{"compound": "cubic Nb4GeSe8", "space_group": "F-43m", "method": "r2SCAN meta-GGA", "computed band-gap energy [eV]": 0.00}
{"compound": "monoclinic AgAsO3", "space_group": "C2/m", "system": "(1 1 0) slab, 8.2 Å film", "method": "TASK", "computed band-gap energy [eV]": 2.39}
{"compound": "monoclinic Pb16CaBa7", "space_group": "Pm", "method": "HISS", "computed band-gap energy [eV]": 0.17}
{"compound": "cubic GaPtCoMn", "space_group": "F-43m", "method": "HSEsol", "computed band-gap energy [eV]": 0.00}
{"compound": "tetragonal Ir2TiScLa", "space_group": "I-4m2", "system": "(1 0 0) slab, 8.5 Å film", "method": "r²SCAN+D3(BJ)-ATM", "computed band-gap energy [eV]": 0.00}
{"compound": "tetragonal CoTaZrSi2", "space_group": "I-4m2", "system": "(1 0 0) slab, 7.5 Å film", "method": "HSE06 hybrid DFT", "computed band-gap energy [eV]": 0.00}
{"compound": "monoclinic Ba4SbBr5", "space_group": "C2/m", "method": "HSE06 hybrid DFT", "computed band-gap energy [eV]": 2.35}
{"compound": "rhombohedral InScO3", "space_group": "R-3", "method": "HSE06 hybrid DFT", "computed band-gap energy [eV]": 4.55}
{"compound": "monoclinic Zn3Mg3S5Se", "space_group": "Cm", "system": "(0 1 0) slab, 11.8 Å film", "method": "HSE12", "computed band-gap energy [eV]": 4.05}
{"compound": "orthorhombic Ga2InScO6", "space_group": "Imm2", "method": "DFT-LDA", "computed band-gap energy [eV]": 2.27}
{"compound": "lead(II) telluride", "system": "(11-20) slab, about 11 Å thick", "method": "HISS", "computed band-gap energy [eV]": 0.23}
{"compound": "strontium monogermanide", "system": "(001) slab, about 10 Å thick, with Ba for the outermost Sr", "method": "SCAN+rVV10", "computed band-gap energy [eV]": 0.00}
{"compound": "cubic HfNH", "space_group": "F-43m", "system": "(1 1 0) slab, 7.0 Å film", "method": "TASK", "computed band-gap energy [eV]": 2.90}
{"compound": "tetragonal MnLaSi", "space_group": "P4/nmm", "system": "(1 0 0) slab, 10.0 Å film", "method": "rev-vdW-DF2", "computed band-gap energy [eV]": 0.00}
{"compound": "hexagonal ZnPtBa", "space_group": "P-6m2", "method": "HISS", "computed band-gap energy [eV]": 0.00}
{"compound": "HfTi2ZrO", "space_group": "P4/mmm", "method": "HSE06 hybrid DFT", "computed band-gap energy [eV]": 0.00}
{"compound": "tetragonal AlAgMg2Se4", "space_group": "I-42m", "system": "(1 0 0) slab, 14.9 Å film", "method": "r2SCAN meta-GGA", "computed band-gap energy [eV]": 1.54}
{"compound": "RuCo6", "space_group": "R-3", "system": "(10-11) surface, 4.1 Å film", "method": "HSE06 hybrid DFT", "computed band-gap energy [eV]": 0.00}
{"compound": "cubic CuFeHf2", "space_group": "Fm-3m", "method": "HSE06 hybrid DFT", "computed band-gap energy [eV]": 0.00}
{"compound": "trigonal Al3Ru6NbTi2", "space_group": "P-3m1", "system": "(10-10) slab, 3.7 Å film", "method": "r2SCAN meta-GGA", "computed band-gap energy [eV]": 0.00}
{"compound": "monoclinic Sn3TaS2Se6", "space_group": "P2/m", "system": "2D form, 1 layer", "method": "rVV10", "computed band-gap energy [eV]": 0.00}
{"compound": "tetragonal Pu2O2ICl", "space_group": "P4mm", "method": "PBEsol+U+SOC", "computed band-gap energy [eV]": 2.04}
{"compound": "trigonal Zn4Ge4TeSe3", "space_group": "P3m1", "method": "DFT (PBEsol)", "computed band-gap energy [eV]": 0.00}
{"compound": "tetragonal PdMoWV", "space_group": "I4mm", "method": "r²SCAN+SOC", "computed band-gap energy [eV]": 0.00}